DFT results

With PET-OMat-S (machine-learned potential), we obtain for a (010)-oriented NiCoB<sub>2</sub> surface (Amm2, orthorhombic) (slab thickness = 8.6 Å) a surface formation energy of 2.72 J m-2.
Calculations on spinel Rh<sub>2</sub>MgO<sub>4</sub> with GGA-PBE yield a lattice parameter a of 8.622 Å, a mass density of 6.096 g cm⁻³, an average nearest-neighbor distance of 2.036 Å and a mean nearest-neighbour (NN) distance of magnesium for a coordination number of 4 of 2.022 Å. Measurements on it find a = 8.51 Å (spinel).
With GGA-PBEsol, we obtain for CsKB6H6 (F-43m) a mass density of 2.124 g cm⁻³, an average nearest-neighbor distance of 1.504 Å, a lattice parameter a of 9.125 Å, a mean nearest-neighbour (NN) distance of potassium for a coordination number of 24 of 3.313 Å and a mean nearest-neighbour (NN) distance of cesium for a coordination number of 24 of 3.313 Å.
Calculations on ZrMo2S6 (Cm) with PBE+D3(BJ) yield a mean layer spacing of 5.823 Å.
With GGA-PBEsol, we obtain for a (100)-oriented D022 Pd<sub>3</sub>Nb surface (I4/mmm, tetragonal) (slab thickness = 5.8 Å) an average nearest-neighbor distance of 2.682 Å, a z<sub>max</sub> − z<sub>min</sub> of the slab's atomic positions of 3.880 Å and a shortest interatomic distance d<sub>min</sub> of 2.652 Å.
With rVV10, we obtain for VScBr<sub>6</sub> (P-31m, trigonal) (remark: doubtful) a DOS within ~0.4 eV of E<sub>F</sub> of 0.420 states/eV per atom and a spin polarization near E<sub>F</sub> of 99.75 %.
Calculations on a neutral W monovacancy in ordered W<sub>0.5</sub>Mo<sub>0.5</sub>GeSi (Cmmm, orthorhombic) (pure-element reservoirs, 36-atom supercell) with GGA-PBE yield an E<sub>f</sub> of 2.05 eV.
Calculations on ZnPdSr<sub>2</sub>Si<sub>6</sub> (Cm, monoclinic) with PET-OMat-S (machine-learned potential) yield a heat of formation of -0.35 eV atom⁻¹.
With LDA, we obtain for the (11-20) surface of BaTlSiH (P3m1) (11.3 Å film) an electron affinity χ of 3.62 eV.
Calculations on the (100) surface of Cs3BrI2 (Cmmm) (6.3 Å film) with PBE+D3(BJ) (remark: doubtful: it includes the strain energy of another functional's geometry) yield a surface formation energy of 0.22 J m-2.
With WC, we obtain for ordered Hg<sub>0.25</sub>Mg<sub>0.75</sub>S<sub>0.75</sub>Se<sub>0.25</sub> (P3m1, trigonal) a theoretical E<sub>g</sub> (direct) of 1.312 eV.
With BLYP, we obtain for NaFeO2 (P41212) a largest single-site spin moment (m<sub>max</sub>) of 3.491 μB. Experimentally, NaFeO2 (β, Pna21) has an ordered moment of 4.2 μB (for Fe, 290 K).